Simulation summary

Ca3RhGa3Ge2 (P-62m), (10-10) surface, 11.9 Å film | HSE06 | computed band-gap energy: 0.00 eV
Y₃LuSc₄In₂N₁₀ (C2) | HSE06 | computed band-gap energy: 1.88 eV
(112̄0) Mg₂Pd₄AuBi surface (R3̄m), film thickness 6.8 Å | HSE12s | computed band-gap energy: 0.00 eV
Nb₂Co₂SiGe (P4̄m2) | HSE06 | computed band-gap energy: 1.67 eV